Calculated properties

## a shorted capacitor of wurtzite AlN (0001) between Hf-ended HfN(111) electrodes, 8 cation planes thick, rock-salt HfN strained to fit the film, abrupt single-domain model
PBEsol in Quantum ESPRESSO on r2SCAN+rVV10 geometries results
remark: the same calculation in HSE06 missed its lab check
electron Schottky barrier height with polarization pointing away from the interface: 0.35 eV
φBn at the interface where P points from the film into the electrode: 1.88 eV
hole Schottky barrier height with polarization pointing away from the interface: 3.89 eV
hole barrier height for polarization directed toward the interface: 2.36 eV

## boron-doped wurtzite AlN (8.33% of cation sites), σ = 0, single SQS configuration, Al44B4N48
r2SCAN+rVV10 results
effective coordination number around Al: 4.0
mean interatomic distance from Al to its bonded neighbors: 1.883 Å
effective coordination number around B: 4.0
mean interatomic distance from B to its bonded neighbors: 1.660 Å
effective coordination number around N: 3.8
mean interatomic distance from N to its bonded neighbors: 1.851 Å

## bare W(110) slab, one impact of a neutral 5 eV H atom, normally incident on a substrate at 0 K, aimed 0.1 Å off the outermost tungsten atom, along a line 0.10 Å from top-layer tungsten and 1.48 Å from tungsten 2.1 Å beneath the top, depths from the outermost substrate atom, negative on the vacuum side
r2SCAN molecular dynamics results
remark: one trajectory, not a mean; leaves out the loss to the electrons, which may be larger
kinetic energy of the projectile at t = 10.5 fs: 5.96 eV

## a-Al2O3/a-InGaZnO4 interface with a nearby oxygen vacancy, 0.4 angstroms inside the Al2O3 (amorphous) from interface 2
DFT-HSE06 results
remark: one site in one model; a metastable level; this method missed its lab check
+1/0 trap level above the valence band edge of amorphous InGaZnO4: 2.49 eV

## CHC/Mo(111)
RPBE//rev-vdW-DF2 results
remark: the same calculation in rev-vdW-DF2 missed its lab check
ΔEf [CH4(g)/H2(g) reference]: 2.07 eV

## 4H-SiC, F atom occupying a C lattice site (F_C), 4H polytype, charge -1, on the C site with 4 Si at 1.88 to 1.90 Å, atom: F with 1 Si at 1.63 Å, part of the defect
PBEsol ΔSCF on r2SCAN geometries results
remark: such values missed their lab check, which had only other elements
F 1s core-level binding energy shift relative to substitutional F on the C site in charge state +1: -1.78 eV

## defective WZ Al0.75Sc0.25N ([V_cation] = 4.17% of cation sites, [V_N] = 4.17% of N sites, mutually compensating), cell relaxed to zero stress, single Al34Sc12N46 SQS, all units switched together via the layered hexagonal phase
DFT (LDA) results
remark: not checked against measurements
transition-state energy for polarization switching, relative to the initial polar state: 45.9 meV per formula unit
energy of the switched state referenced to the as-built state, dopants staying on the same sites: 3.0 meV per formula unit

## Cu65Al35 in amorphous form, structure obtained by quenching the liquid
r2SCAN on PBEsol geometries results
remark: one sample is partly crystalline; a learned potential made the glass
DOS at EF: 0.22 states/(eV atom)

## CH2C(O)CHC(O)CHO/Cu(111)
r2SCAN+rVV10//rev-vdW-DF2 results
remark: the same calculation in rev-vdW-DF2 missed its lab check; some starts fell apart, so it may be short-lived
ΔEf (vs. CH4(g), H2O(g), H2(g)): 7.68 eV

## the reactant complex of the gas-phase ligand exchange Al(CH3CH(CH3)O)(CH3)2 + BH3 → AlH(CH3CH(CH3)O)(CH3) + BH2CH3, singlet
r2SCAN-D4//ωB97X-D3(BJ) results
remark: not checked against measurements
enthalpy at 298 K with respect to the infinitely separated reactants: -162.0 kJ/mol

## single Fe atom on freestanding graphene with a four-atom vacancy (one C atom and its three neighbours missing), at its adsorption site
r2SCAN+rVV10 results
remark: this method missed its lab check
atom–sheet distance, measured from the sheet's mid-plane: 0.00 Å

## amorphous In2O3, O atom (neighbours In at 2.04 Å (which has 4 O), In at 2.08 Å (6 O), In at 2.15 Å (5 O); 2.31 Å from the defect) at an O vacancy (charge 0; the missing O was bonded to 4 In; nearest metals In at 1.8 Å, In at 2.0 Å, In at 2.6 Å, In at 3.0 Å and In at 3.7 Å)
LAK ΔSCF on r2SCAN geometries results
remark: not checked against measurements; a learned potential made the glass; it may ionize in a larger cell
O 1s chemical shift in binding energy, referenced to the average of all O sites in the defect-free film: 0.29 eV

## amorphous HfO2 film surface with an areal OH density of 6.7/nm², HfCl4 adsorbed on a full inhibitor layer of acetic acid (bound by AcOH + OH* → C2H3O2* + H2O; 6.7 per nm²), A = 1.19 nm², P = 10 Pa
transition-state theory on r2SCAN+rVV10 results
remark: not checked against measurements; one patch of a glass that a learned potential made; with estimated vibrations
log10 θeq of the intact molecule at 250 °C, neglecting reactions: -0.6

## clean Mo(110) surface versus an a-SiO2 surface with 4.1 OH groups per nm², initial uptake of bis(ethylbenzene)molybdenum after the inhibitor bis(dimethylamino)dimethylsilane (100 Pa; a layer with a one-molecule gap in each cell wherever it stays), 10 Pa precursor partial pressure
transition-state theory on rev-vdW-DF2//r2SCAN+rVV10 (no better than guessing on published processes) results
remark: this method missed its lab check on sticking probabilities; first steps on ideal surfaces, not a film's selectivity; one patch of a glass that a learned potential made; the slab has a lower form; this approach missed its lab check on selectivity; uptake on Mo(110) may be too high; uptake on SiO2 is rough
base-10 logarithm of the uptake rate on Mo(110) relative to SiO2 at 150 °C: 27.4
base-10 logarithm of the uptake rate on Mo(110) relative to SiO2 at 250 °C: 23.2

## Hf substituting for Zr at the 180° domain wall on (010) in ferroelectric orthorhombic (Pca2_1) ZrO2, tetragonal order parameter of opposite sign on the two sides, polar layers in registry, local Pbca stacking, charge q = 0, defect at (0, 0, 0) referred to the nonpolar parent cell, 54 Å² of wall per defect, wall moves by O shifting across the cation plane
HSE06 on r2SCAN+rVV10 geometries results
remark: not checked against measurements
energy barrier for the domain wall to step through the defect in the easier direction: 0.811 eV
Eb (wall step through the defect, harder direction): 0.814 eV
ΔE_barrier for the DW to pass the defect, overall, easier direction: 0.811 eV
overall migration barrier of the domain wall past the defect in the harder direction: 0.814 eV
total barrier to moving the same area of domain wall with no defect present: 0.768 eV

## gas-phase dissociation AlCl2(OEt)⁺ → AlCl2⁺ + OEt
ωB97M-V//ωB97X-D3(BJ) results
remark: not checked against measurements; a structure keeps a stray imaginary mode
ΔE of dissociation at 0 K: 2.57 eV